formula  space group  case  theory  remark  result
tetragonal SrZn₂Al₆  P4/mmm  -  r²SCAN  -  unit-cell edge length a 4.101 Å; lattice constant c 9.864 Å
YAl3O6  -  (100) film, about 10 Å thick (on the ordered crystal's own axes), with Sc for the outermost Al  GGA-PBEsol  -  calculated E_gap 1.3 eV
orthorhombic Ta₂NiPd₃Au₂  C222  -  LDA  -  density of states within about 0.4 eV of the Fermi energy 0.623 states/eV per atom
monoclinic Cu₂GeTe₃  Cm  Pb substituting for Ge, 1 out of 5  r2SCAN+SOC  doubtful: it includes the strain energy of another functional's geometry  ΔE_sub 0.0 eV
CaMg3  P63/mmc  (10-11) surface, 15.7 Å film  PBEsol+D3(BJ)  -  density of states within about 0.2 eV of the Fermi energy 0.666 states/eV per atom
tetragonal SrIn₈  I4/mmm  (100) facet, 4.9 Å thick film  HSE  -  vacuum work function 4.2 eV
Ca2PtCuAl4  Pm  -  GGA-PBEsol  -  V/N 19 A^3/atom
rhombohedral Pt₂PdNi₄  R3m  (112̄0) facet, 5.3 Å thick film  r2SCAN+rVV10  -  vacuum work function 4.8 eV
rhombohedral La₆RhCo  R3̄  Ru substituting for Rh, 1 out of 4  BLYP  doubtful: it includes the strain energy of another functional's geometry  ΔE_sub 0.7 eV
triclinic Co₂As₂O₇  P1  neutral F interstitial, 33-atom supercell, referenced to the pure elements  r²SCAN  not the ground state; doubtful: it includes the strain energy of another functional's geometry  defect formation enthalpy ΔHf -1.6 eV
hexagonal Ni₂SnSb  P6̄m2  (112̄0) facet, 3.9 Å thick film  vdW-DF  doubtful  density of states within about 0.2 eV of the Fermi energy 0.470 states/eV per atom
cubic UNi₄Al  F4̄3m  Tl substituting for Al, 1 out of 4  r2SCAN+SOC  -  density of states within about 0.4 eV of the Fermi energy 1.304 states/eV per atom
cubic CoAlSi  F4̄3m  Ga substituting for Co, 1 out of 8  SOGGA  -  ΔE_sub 1.0 eV
monoclinic Cd₆S₅Te  C2  (100) facet, 6.3 Å thick film  r²SCAN  -  E_surf 0.5 J m⁻²
LaSeO3F  P21/m  (010) surface, 3.7 Å film  HSE  -  conduction band minimum below the vacuum level 2.0 eV
ZrRh5Al4  P4/mmm  -  GGA-PBEsol  -  elastic tensor component C33 345.6 GPa; elastic tensor component C44 99.25 GPa; Hill-averaged Poisson ratio 0.289; longitudinal sound velocity vl (polycrystalline) 6.313 km s⁻¹; transverse wave speed cT in a polycrystalline solid 3.439 km s⁻¹; Debye temperature from elastic constants 474.9 K
CaMgPt2Al  I-4m2  (100) surface, 8.2 Å film  HSE  doubtful: it includes the strain energy of another functional's geometry  E_surf 1.1 J m⁻²
monoclinic Cd₃ZnHgSeTe₄  Pm  -  Stillinger-Weber (force field)  -  bulk modulus B0 46 GPa
MgZnTe2  I-42d  (110) surface, 6.7 Å film  GGA-PBEsol  -  conduction band minimum below the vacuum level 3.6 eV
orthorhombic ScTiN  Pnma  -  HSE03  -  density of states within about 0.4 eV of the Fermi energy 0.576 states/eV per atom
tetragonal Tl₂MnCl₂Br₄  I4/mmm  (101) facet, 22.8 Å thick film  HSE  -  E_surf 0.0 J m⁻²
monoclinic Au₃GaAl₂  P2₁/m  neutral Au-on-Ga antisite defect, supercell size: 24 atoms  HSE  -  density of states within about 0.4 eV of the Fermi energy 0.244 states/eV per atom
LuAu3  Pmmn  (100) surface, 4.9 Å film  BEEF-vdW  -  density of states within about 0.2 eV of the Fermi energy 0.330 states/eV per atom
monoclinic Zn₂Sn₂PSb₃  C2  -  r²SCAN  doubtful  effective mass of electrons 0.03 m_0
tetragonal ZrAuGe₂  P4/mmm  -  HSE12s  -  density of states within about 0.4 eV of the Fermi energy 0.350 states/eV per atom
tetragonal VWSi₄  P4/mmm  Ga substituting for Si (next to 5 Si, 1 V and 4 W), 1 out of 16  r2SCAN-L  -  density of states within about 0.4 eV of the Fermi energy 0.333 states/eV per atom
alpha-Mg₂C₃  -  O substituting for C (5-fold site), with 16.7% oxygen  TPSS  -  calculated largest energy gap near the Fermi level 0.926 eV; calculated E_gap (HOMO-LUMO) 0.926 eV
tetragonal Ta₅Mo₄Pt  P4/mmm  (110) facet, 9.1 Å thick film  EAM (force field)  -  E_surf 2.1 J m⁻²
La3Pt3Ge  P-1  -  HISS  -  calculated E_gap 0.0 eV
tetragonal Ca₄YSe₅  I4/mmm  (001) facet, 14.6 Å thick film  HISS  -  vacuum work function 2.2 eV
orthorhombic ScZnRhO₄  Imma  Pb substituting for Rh, 1 out of 4  r2SCAN+rVV10  -  ΔE_sub 1.1 eV
AuCu4Zn4  I4/mmm  -  r2SCAN+SOC  -  density of states within about 0.4 eV of the Fermi energy 0.277 states/eV per atom